Calculated properties

Task: estimate the r2SCAN+rVV10 result for the ligand transfer F* + AlCl(CH3)2 → CH3* + AlFCl(CH3), which hands CH3 to a top La atom (originally bonded to 9 F) on (0001) surface of LaF₃ (1.33 nm² cell) (remark: this method missed its lab check on barriers; a higher saddle may lie on the way; a lower path may exist).
Answer: intrinsic barrier from the adsorbed state 2.21 eV, saddle-point energy relative to the separated reactants 0.27 eV, reverse activation energy from an intermediate 0.26 eV and largest cumulative energy rise from any state to a later one on the reaction and desorption pathway 2.97 eV

Task: estimate the r2SCAN + T-matrix and Boltzmann transport result for interstitial Mg in zinc-blende GeSi (space group F-43m) (ordered model, charge +2, no free-carrier scattering, 1e20 defects/cm³) (remark: this method missed its lab check on dopants that give free carriers; the real, disordered material conducts heat much less well).
Answer: lattice thermal conductivity κL at 300 K with the defect modeled as a massless force-constant perturbation 92.9 W/mK

Task: estimate the r2SCAN-D4/SMD//B3LYP-D4 result for the reaction in water in which HO₂⁻ oxidizes the Si-H bond of Si(GeH₃)(SiH₃)₂-H (a molecular model of SiGe) (3 further explicit waters, etchant at 1 mol/L, multistep oxidation) (remark: this method missed its lab check).
Answer: activation free energy at 25 °C (largest rise from the reactants or any earlier minimum) 44.2 kJ mol⁻¹ and log10 of the Eyring rate constant per bond (s⁻¹) at 25 °C and 1 M etchant 5.0

Task: estimate the HSE06 on r2SCAN geometries result for an O atom (bonded to 1 In, 1 Ga and 2 Zn; 2.61 Å from the defect) at an O vacancy holding one H (charge -1; as H on metal; the missing O was bonded to 1 In, 1 Ga and 2 Zn; nearest metals Zn at 2.1 Å, In at 2.3 Å, Zn at 2.3 Å, Ga at 2.5 Å and Ga at 3.4 Å) in amorphous In-Ga-Zn oxide (In:Ga:Zn = 1:1:2) (remark: such values missed their lab check; a learned potential made the glass; metals trap two of the electrons, and in HSE06 such forms are almost never as stable as charge +1; includes a lasting rearrangement of the glass).
Answer: nuclear quadrupole coupling constant C_Q of ¹⁷O 2.62 MHz

Q: What does r2SCAN give for a Zn atom (bonded to 4 O; 3.22 Å from the defect) at interstitial H (charge -1; as H on metal; nearest metals In at 1.8 Å, Zn at 1.8 Å, In at 3.0 Å, Zn at 3.1 Å and Zn at 3.2 Å) in amorphous InGaZnO_x (In/Ga/Zn molar ratio 2/1/2) (remark: such values missed their lab check; a learned potential made the glass; usually not the lowest form at this charge; the sign means little, as η is near 1)?
A: The ⁶⁷Zn NMR quadrupolar coupling parameter C_Q is 21.8 MHz and the EFG asymmetry parameter η is 0.94.

Task: estimate the HSE06 (partly with r2SCAN force constants) + T-matrix result for rhodium incorporated on the carbon sublattice in β-SiC (charge +1) (remark: not checked against measurements; the defect's scattering is probably a little low; a weak resonance can come from the cell's size; from a small supercell, whose images affect the defect strongly).
Answer: phonon-scattering resonance frequency f_res 2.7 THz

Q: What does LDA give for polar orthorhombic (Pca21) Hf0.5Zr0.5O2 with Ti on 6.25% of the cation sites ((111) film at -1% biaxial strain, one quasi-random Hf15Zr15Ti2O64 cell, single domain, axis 1 the long one and 3 along the polarization as counted from fluorite) (remark: not checked against measurements)?
A: The elastic constant C44 is 91 GPa, the elastic constant C55 is 100 GPa and the elastic constant C66 is 141 GPa.

Task: estimate the ωB97M-V//r2SCAN+rVV10 with a CCSD(T) cluster correction result for the reaction O-Sn(NMe2)3* + OH → O-Sn(NMe2)2(OH)* + NMe2 (ligand's substitution by a radical; following O-H* + Sn(NMe2)4 → O-Sn(NMe2)3* + HNMe2; the grafted Sn is bonded to one O of the surface) on silanol-terminated SiO₂(101) in the α-cristobalite structure, αOH = 4.9 OH/nm² (single silanols only) (1.63 nm² cell) (remark: not checked against measurements; an electron probably moves on adsorption; the surface has already gained unpaired spins).
Answer: energy of adsorption before reaction, with negative values for bound states -1.92 eV

Task: estimate the ωB97M-V//ωB97X-D3(BJ) result for dissociative electron attachment to gas-phase VCl₃(SH) forming SH⁻ and VCl₃ (remark: not checked against measurements; unsure, as CCSD(T) disagrees).
Answer: thermodynamic threshold energy at 0 K -0.24 eV

Task: estimate the HSE06 result for a single Cl-for-O substitution in amorphous-phase InGaZnO₄ (at an O site originally bonded to Ga at 1.82 Å, In at 2.10 Å, In at 2.11 Å, Fermi level at the conduction band minimum, against ½Cl2 and ½O2) (remark: a learned potential made the glass; not checked against measurements; one site in one model).
Answer: defect formation energy, q = +1 1.17 eV and defect formation energy, q = -1 2.72 eV

Q: What does scalar-relativistic CCSD(T) give for a neutral Ne atom interacting with a neutral Ru atom in vacuum (lowest electronic state found, head-on collision, by centre-of-mass energy) (remark: not checked against measurements)?
A: The closest-approach distance at 1000 eV is 0.479 angstrom and the closest-approach distance at 3000 eV is 0.3134 angstrom.

Task: estimate the PBE0-D3(BJ)//ωB97X-D3(BJ) result for the gas-phase dissociation PhEt → Ph + C2H5 (parent molecule: ethylbenzene) (remark: not checked against measurements).
Answer: BDE(0 K) 4.20 eV